First-principles data

LiAsO3 (R-3c)
functional: mBJ
calculated E_gap: 4.35 eV

L12 FePt3 (Pm-3m, #221)
functional: MACE-MPA-0 (machine-learned potential)
remark: not the ground state
Hill shear modulus: 99.54 GPa
modulus of elasticity (Hill average): 263.3 GPa
elastic constant C11: 346.9 GPa
elastic constant C12: 198.1 GPa
elastic constant C44: 121.0 GPa
ν (Hill average): 0.323

WSeTe, isolated sheet
functional: r²SCAN
average two-dimensional elastic modulus E2D: 106.6 N/m

rhombohedral Sn2Si3Ge5 (R3m, #160), +0.75% [0001] uniaxial strain
functional: PBE
a-axis length: 4.131 Å
cell length c: 51.14 Å
density ρ: 4.514 g/cm^3
average distance from each atom to its closest neighbor: 2.483 Å
shortest bond length from Sn to its first coordination sphere: 2.602 Å
largest Sn–ligand distance in the first coordination shell: 2.694 Å

orthorhombic RuWO5 (Amm2, #38), (010) biaxial strain, ε = +2.25%
functional: r²SCAN
average DOS within approximately ±0.2 eV of the Fermi level: 0.298 states/eV per atom
avg. in-plane stress (+ = tension): 11.05 GPa

tetragonal Nb3Mo3C4 (P4mm, #99), (001) biaxial strain, ε = +0.8%
functional: r²SCAN
a-axis length: 3.158 Å
cell length c: 12.47 Å
density ρ: 8.204 g/cm^3
average distance from each atom to its closest neighbor: 2.096 Å
shortest bond length from Nb to its first coordination sphere: 2.111 Å
largest Nb–ligand distance in the first coordination shell: 2.234 Å

In2Ga2SSe3 (P3m1)
functional: PBEsol+D3
hole effective mass (harmonic mean over directions): 0.140 mₑ

tetragonal GaAlAs2 (P-4m2, #115), (001) biaxial strain, ε = -1.5%
functional: r²SCAN+D3(BJ)
average volume per atom: 22.2 A^3/atom

monoclinic Ga2AlPAs2 (Cm, #8), (001) biaxial strain, ε = -2%
functional: PBE
hole effective mass (harmonic mean over directions): 0.195 mₑ

wurtzite BN, (0001) in-plane biaxial strain of +1.5%, no out-of-plane cell relaxation
functional: GFN1-xTB (tight binding)
lowest q = 0 optical phonon frequency ν_opt (minus sign if imaginary): 452.5 cm⁻¹

CuPdNiGa (F-43m)
functional: PBE
E_form: -0.31 eV atom⁻¹

Se (P3121), +2.4% biaxial strain in the (0001) plane
functional: PBE+D3(BJ)
lowest q = 0 optical phonon frequency ν_opt (minus sign if imaginary): 121.4 cm⁻¹